DFT results

Ga4 In1 Sb5 in R3m, rhombohedral
functional: PET-MAD-S 1.6+D3(BJ) (machine-learned potential)
formation enthalpy: -0.20 eV per atom

Bi2 Se1 Te2 in Immm, orthorhombic
functional: r2SCAN+SOC
formation enthalpy: -0.15 eV per atom
experimental value: Bi2 Se1 Te2 (R-3m): formation enthalpy -112 kJ/mol